First-principles data

diamond (C), substitutional Os dopant, charge +1, spin 1/2, about D2d symmetry, nucleus: C with 4 C at 1.54 to 1.56 Å, 2.97 Å from the atom with the most spin, mean of 8 alike by PBEsol on HSE06 geometries (remark: not a gapped ground state in this method) → isotropic HFCC for ¹³C -0.93 MHz, dipolar ¹³C hyperfine coupling constant T (A∥ = a_iso + 2T) 0.38 MHz, Voronoi atomic spin population ρ 0.001 electrons
gaseous Mg(NH2)(NEtMe), name: amido(ethylmethylamido)magnesium by binary-encounter-Bethe (BEB) theory on G0W0 levels//ωB97X-D3(BJ) (remark: not checked against measurements) → total cross section for ionization by electron impact at 8 eV 0.0778 Å², total cross section for ionization by electron impact at 10 eV 0.735 Å², total cross section for ionization by electron impact at 12 eV 1.61 Å², total cross section for ionization by electron impact at 15 eV 3.55 Å², total cross section for ionization by electron impact at 20 eV 7.51 Å², total cross section for ionization by electron impact at 30 eV 12.9 Å²
amorphous oxide of In and Ga in the atomic ratio 2:1, Ga atom (bonded to 4 O; 2.97 Å from the defect) at an O vacancy holding one H (charge -1; as H on metal; the missing O was bonded to 2 In and 1 Ga; nearest metals Ga at 1.6 Å, In at 1.9 Å, In at 2.4 Å, In at 3.1 Å and Ga at 3.1 Å) by HSE06 on r²SCAN geometries (remark: such values missed their lab check; a learned potential made the glass; metals trap two of the electrons, and in HSE06 such forms are almost never as stable as charge +1; the sign means little, as η is near 1) → C_Q(⁷¹Ga) -18.5 MHz
reaction SiH3CH3* → SiH2CH3* + H* on Si-terminated PtSi(011) (axes b < a < c) precovered with 7.6 F per nm², 1.58 nm² cell by r²SCAN+rVV10//rev-vdW-DF2 (remark: the same calculation in rev-vdW-DF2 missed its lab check on clean surfaces' barriers; the layer has a lower arrangement that the search missed; the saddle has no imaginary mode on a rigid slab; the surface itself rearranges; counts from the reactant's rearranged layer; the top may be too high, as its layer is in a higher form than the reactant's; may include a further rebuilding of the surface; it binds differently on the clean surface) → E_TS(covered) − E_TS(clean), both relative to the gas phase 0.21 eV